Calculated properties

## Br$_3$Cl$_3$V$_2$ [P$\bar{6}$2m], Cd dopant on a vanadium site, on 1 of 6 sublattice sites
MACE-MPA-0 (machine-learned potential) results
remark: doubtful: it includes the strain energy of another functional's geometry
ΔE$_{sub}$: 1.08 eV

## CuAl2-type AgIn$_2$, Y dopant on an In site, on 1 of 16 sublattice sites
DFT (r2SCAN) results
ΔE$_{sub}$: -1.34 eV

## Hg$_2$Yb [P6/mmm], Ta dopant on an Yb site, on 1 of 12 sublattice sites
DFT (r2SCAN) results
remark: doubtful
ΔE$_{sub}$: 4.06 eV

## Chevrel-phase Mo$_3$Te$_4$, Hf dopant on a Mo site, on 1 of 12 sublattice sites
DFT (PBEsol) results
ΔE$_{sub}$: -0.46 eV

## Ba$_5$O$_{14}$V$_5$ [P$\bar{3}$m1], Nb dopant on a vanadium site (site 2 of 3), on 1 of 5 sublattice sites
DFT (r2SCAN) results
remark: doubtful: the run may have ended in a false, metastable or unconverged electronic or spin state
ΔE$_{sub}$: 0.52 eV

## Ba$_5$P$_4$ [Cmce], Cs dopant on a Ba site (14-fold site), on 1 of 20 sublattice sites
DFT (r2SCAN) results
ΔE$_{sub}$: 1.84 eV

## rock-salt scandium monoselenide, Lu dopant on a Sc site, on 1 of 16 sublattice sites
DFT (PBEsol) results
ΔE$_{sub}$: 0.13 eV

## Ba$_3$CaO$_9$Ru$_2$ [P$\bar{3}$m1], Hf dopant on a Ba site (site 1 of 2), on 1 of 6 sublattice sites
LAK results
remark: doubtful: it includes the strain energy of another functional's geometry
ΔE$_{sub}$: -0.94 eV

## AgCo$_2$S$_4$ [I4$_1$/amd], P dopant on a S site, on 1 of 16 sublattice sites
DFT (PBEsol) results
ΔE$_{sub}$: 0.53 eV

## Ga$_4$In$_4$PSb$_7$ [Pm], Si dopant on a Ga site (site 1 of 4), on 1 of 8 sublattice sites
PET-OMat-S (machine-learned potential) results
ΔE$_{sub}$: 1.00 eV

## enargite-type copper selenophosphate, Te dopant on a Cu site (site 2 of 2), on 1 of 12 sublattice sites
hybrid DFT (HSE06) results
remark: doubtful: it includes the strain energy of another functional's geometry
ΔE$_{sub}$: 2.74 eV

## Si$_3$Y [I4/mmm], W dopant on an Y site (17-fold site), on 1 of 8 sublattice sites
hybrid DFT (HSE06) results
ΔE$_{sub}$: 4.20 eV